Computed values

crystal & symmetry & case & functional & remark & calculated E_gap [eV] & experiment \\
\hline
InAlPAs & Pmm2 & at 1 GPa & GW (G₀W₀@PBE) & - & 1.51 & - \\
hafnium zirconium selenide (HfZrSe4) & I-4m2, no. 119 & - & MS2 & doubtful: so small a gap may close between the k-points & 0.06 & - \\
indium gallium aluminum oxide (InGa2AlO6) & R3, no. 146 & - & HSE06@PBE & - & 3.99 & - \\
strontium aluminum zirconium oxide (SrAl2ZrO6) & P4/mmm, no. 123 & at 3 GPa & HSE06@PBE & - & 3.67 & - \\
Ti3AlB & Pm-3m & -3.6% uniaxial strain along [110] & DFT (PBE) & - & 0.00 & - \\
intermetallic Ti2TaRh6Pt3 & Pmm2, no. 25 & - & DFT (PBE) & - & 0.00 & - \\
TlSbI4 & Cmmm & - & GW (G₀W₀@PBE) & - & 1.24 & - \\
Mg2BVO6 & R3, no. 146 & - & HSE03 & - & 4.16 & - \\
Na2LiF3 & P-3m1 & -1% biaxial strain in the (0001) plane & PBEsol+D3(BJ) & - & 6.95 & - \\
CuSe & P63mc & - & MS2 & - & 0.00 & - \\
SnO2 & P42/nmc & - & revPBE & - & 0.77 & SnO2 (P42/mnm): band gap 3.6 eV (n-type) \\
Sn5Si7 & Cm & +1% biaxial strain in the (001) plane & DFT (r2SCAN) & - & 0.00 & - \\